HSE06 gives TiMo3S2Te6 (space group P3m1, #156) (at 4.5 GPa) a DOS within ~0.4 eV of EF of 0.182 states/eV per atom.

GAM gives C10H10Br4 (space group P21/c) (at 6 GPa) a calculated minimum direct energy gap of 2.625 eV.

PBEsol gives Cr2O (space group Pbcn, #60) a calculated energy band gap of 0.00 eV.

r²SCAN gives HfTiMo2O10 (space group P-1, #2) (+1.6% uniaxial strain along [001]) a longest Hf bond length in the first coordination shell of 2.128 Å and a mean transverse strain ε_trans of -0.270 %.

PBEsol predicts that CsScMgF6 (space group P312, #149) has an atomic volume of 18.2 Å3/atom.

PBEsol predicts that KMoOsO6 (space group P-31m, #162) (remark: doubtful) has an energy relative to the P312 ordering of -30.95 meV/atom.

PET-MAD-S 1.6 (machine-learned potential) predicts that Pt2Al3 (space group P-3m1, #164) has an atomic volume of 16.0 Å3/atom.

MS1 predicts that Ru9Al (space group P-6m2, #187) (-1.5% biaxial strain in the (11-20) plane) has a DOS within ~0.2 eV of EF of 0.720 states/eV per atom.